DFT results

At the HSE level, SnWO4 [P213] shows a theoretical energy gap of 4.73 eV. Experiment gives it a band gap of 2.6 eV (β, cubic). At the r²SCAN level, the (0 0 1) facet of Ni2Pt [#123] (slab: large) shows a *H2O adsorption energy ΔE from r2SCAN of -0.50 eV. At the r²SCAN level, the (1 0 0) facet of Sc2GaTe [#11] shows a work function of 3.22 eV. According to r²SCAN, the (1 0 4) facet of SmFe2Si2 [#139] has a specific surface energy of 1.68 J/m2. At the r²SCAN level, the (0 0 1) facet of RbW5ReAsTe7 [#1] shows a r2SCAN energy change on adsorption of CH4 without dissociation of -0.11 eV. According to r²SCAN, VIr2Pt6 [#162] has a max. atomic moment of 0.78 Bohr magnetons, a saturation magnetisation μ_0M_s of 0.00 T and a magnitude of the spin polarisation P at the Fermi energy of 4 %. According to r²SCAN, CsCuAu4 [#65] has a cell volume per atom of 22.2 Å³/atom. According to r²SCAN, Mg3Co2 [#213] has an energy advantage of parallel spin alignment over the best alternative arrangement of 64 meV per magnetic atom. According to r2SCAN+rVV10, Ba3(O2)7 [#38] has a formation energy from the elements of -1.14 eV per atom. At the r2SCAN+rVV10 level, PbY3Bi4Te12 [#160] shows a shear modulus μ of 15 GPa and a Young's modulus of 38 GPa. According to the study of adsorption in BEEF-vdW (on RPBE's structures), the (001) surface of NaCu5Cd2Ga4 [P4/mbm] (slab: large) has a σ_BEEF-vdW(ΔE_ads(H)) of 0.12 eV. According to r2SCAN+U, NiMn2O4 [P4122] has a bulk elastic modulus of 179 GPa. Experimentally, NiMn2O4 (Fd-3m) has a bulk modulus of 206 GPa. According to r²SCAN, LuScP2 [#123] has a formation energy from the elements of -1.73 eV per atom. According to HSE, Mg9W4Mo4(OH)2N16 [#164] has a theoretical energy gap of 0.88 eV. At the band alignment in G0W0 (on r2SCAN's bands) level, the (10-10) facet of LiLa3SiS7 [#173] (against: water) (remark: about 1.1 eV more on a face of like energy) shows a G0W0 driving force for photocatalytic hydrogen evolution at pH 7 of 0.54 eV. According to r²SCAN, Nb2Fe3Si [#194] has a formation energy from the elements of -0.35 eV per atom. According to PET-MAD, by classical dynamics at 300 K, Hf3N4 [#12] (temperature: 1600) has a linear expansion coefficient α at 300 K from uMLIP molecular dynamics of 7.0 ×10⁻⁶ K⁻¹. At the HSE level, Bi4Ge5BO17F [#1] (remark: with a line 94% as strong at 773 cm⁻¹) shows a HSE06 frequency of the strongest IR mode of 1068 cm-1. At the r²SCAN level, CaNi5Pt42 [#187] shows a calculated density of 19.58 g cm⁻³, a cohesive energy of 5.59 eV per atom and a D(EF) of 1.26 per eV per atom. According to the study of a defect (r2SCAN+rVV10, against HSE06's band edges), a Si dopant on a P site in Mg2P2Se6 [#148] has an E_f(defect) at EF = (EV + EC)/2 for the most favorable chemical potentials of 0.08 eV. According to r²SCAN, ordered In0.5Ga1.5GeS [#5] has a cell volume per atom of 23.4 Å³/atom. According to r2SCANh, Sr23LaPaTe7O48 [#2] has a formation energy from the elements of -2.67 eV per atom. According to r²SCAN, NiHf3S6 [P21/m] has a net spin moment of 0.00 μB per atom. At the r²SCAN level, CsAg2PaTe2S2 [C2/m] shows a formation energy from the elements of -1.07 eV per atom.